First-principles data

| formula | case | method | kinetic energy of the MoS along the normal (at 14.51 fs) [eV] | kinetic energy of the MoS along the normal (at 29.52 fs) [eV] | kinetic energy of the MoS along the normal (at 45.95 fs) [eV] | kinetic energy of the MoS along the normal (at 64.47 fs) [eV] | kinetic energy of the MoS along the normal (at 86.5 fs) [eV] | kinetic energy of the MoS along the normal (at 111.7 fs) [eV] |
|---|---|---|---|---|---|---|---|---|
| S/Mo(100) at a coverage of 7.6 atoms/nm² | recoil ejection of MoS from the surface, MoS kicked as a unit along the outward surface normal, shared ligands included, bound by 9 Mo-Mo, 3 Mo-S and 4 S-Mo bonds, Mo 1.25 Å below the topmost atom, 0.79 nm² supercell, T = 0 K, one 10.25 eV recoil trajectory | r2SCAN molecular dynamics | 8.83 | 6.46 | 4.92 | 3.89 | 2.96 | 2.11 |